YSc2N3 (yttrium scandium nitride) (P-3m1) by GGA-PBEsol -> lowest optical phonon at the zone centre (negative if imaginary) 152.6 cm⁻¹
L12 Ag3Au (Pm-3m) by PBE+D3(BJ) -> lowest optical phonon at the zone centre (negative if imaginary) 107.7 cm⁻¹